When ZrGeO4 (P-4m2) is calculated with GW (G0W0@LDA), the theoretical Eg^dir is 2.264 eV.